DFT results

LaNiAs in #109 | r²SCAN | electronic DOS in a window of about ±0.2 eV centered on the Fermi energy: 0.474 states/eV per atom
Sn2GeSSe5 in #156 | PET-MAD-S 1.6+D3(BJ) (machine-learned potential) | B0: 38 GPa